Simulation summary

compound & symmetry & system & method & result \\
\hline
Zn3Al2Si3N8 & Pm & O substituting for N (site 6 of 8), 1 in 16 & r²SCAN & lattice parameter a 5.682 angstrom; cell length b 3.028 angstrom; cell length c 10.17 angstrom; average of the 3 shortest interatomic distances from the doping site 1.944 angstrom; relative change in volume per atom 2.918 % \\
orthorhombic MgAl2O4 & Cmcm & Zn(Mg), substitution level 1/6 & HSE06 & lattice parameter a 2.773 angstrom; cell length b 9.163 angstrom; cell length c 9.378 angstrom; average of the 6 shortest interatomic distances from the doping site 2.153 angstrom; relative change in volume per atom 0.279 % \\
B1 ThC & - & P(C), substitution level 1/16 & r²SCAN & lattice parameter a 5.404 angstrom; average of the 6 shortest interatomic distances from the doping site 2.829 angstrom; relative change in volume per atom 2.338 % \\
tetragonal PdNiSn2 & P4mm & - & r²SCAN & lattice parameter a 3.651 angstrom; cell length c 5.386 angstrom; mass per unit volume 9.310 g/cc; avg. NN distance rNN 2.641 angstrom; avg. distance from Pd to its 10 NNs 2.886 angstrom \\
trigonal Ti6N & P-31m & - & r²SCAN & lattice parameter a 5.115 angstrom; cell length c 4.752 angstrom \\
HfGeO4 & I41/a & Mn substituting for Hf, 1 in 4 & r²SCAN & lattice parameter a 4.803 angstrom; cell length c 10.60 angstrom; average of the 8 shortest interatomic distances from the doping site 2.178 angstrom; relative change in volume per atom -1.340 % \\
Ru3Rh2Co7 & P3m1 & - & PBEsol & lattice parameter a 2.600 angstrom; cell length c 24.24 angstrom \\
cubic TaNbW2 & F-43m & Ti(Nb), substitution level 1/8 & r²SCAN & lattice parameter a 6.440 angstrom; average of the 8 shortest interatomic distances from the doping site 2.793 angstrom; relative change in volume per atom -0.248 % \\